Computed values

When ordered Sc$_{0.5}$In$_{0.5}$N in R-3m, rhombohedral (+5.4% shear strain between [0001] and [1-100]) is calculated with r²SCAN, the calculated E$_{gap}$ is 2.12 eV.